Calculated properties

| Crystal | Case | Functional | Remark | Result |
|---|---|---|---|---|
| bare (111)-oriented copper surface | ordered monolayer of the alkyne C20H38 (R-C≡CH → RCC* + ½ H2, R = octadecyl) | rev-vdW-DF2 | this kind of calculation missed its lab check | optimal packing density among 3.64, 4.55 and 5.21 (lowest energy per molecule) 3.64 molecules/nm² |
| bare monoclinic HfO2(-111) | ordered monolayer of the amine C8H19N (R-NH2 → RNH2*, R = octyl) | BEEF-vdW on rev-vdW-DF2 geometries | this kind of calculation missed its lab check | most favorable packing density by energy per molecule (2.29 or 4.58) 2.29 molecules/nm² |
| clean Cu₂O(111) surface | ordered monolayer of the amine C8H19N (R-NH2 → RNH2*, R = octyl) | r2SCAN+rVV10 on rev-vdW-DF2 geometries | this kind of calculation missed its lab check; a non-stoichiometric surface may be more stable; at one density or more, not every molecule is bonded to the surface; at one density or more, includes a rearrangement of the surface | most favorable packing density by energy per molecule (3.23 or 4.84) 3.23 molecules/nm² |
| α-quartz SiO₂(0001) slab with a geminal hydroxyl coverage of 9.7 OH/nm² | ordered monolayer of the aminosilane C10H17NSi (O-H* + R-SiMe2(NMe2) → O-SiMe2R* + HNMe2, R = phenyl) | r2SCAN+rVV10 on rev-vdW-DF2 geometries | this kind of calculation missed its lab check; at one density or more, includes a rearrangement of the surface | optimal packing density among 1.95, 2.44 and 3.25 (lowest energy per molecule) 1.95 molecules/nm² |